First-principles data

We ran PET-OMAD-S (machine-learned potential) on BaCaSc8Ga10 (I4/mmm) and found that its Hill shear modulus is 26.39 GPa, its Young's modulus E in the Hill approximation is 70.01 GPa, its highest Gamma-point phonon wavenumber of the calculated cell is 260.4 1/cm, its mixing energy relative to CaSc4Ga5 and BaSc4Ga5 in the P4/mmm structure is 12.00 meV/atom, its Poisson's ratio νH in the Hill approximation is 0.327 and its longitudinal acoustic velocity (polycrystalline average) is 4.446 km s⁻¹.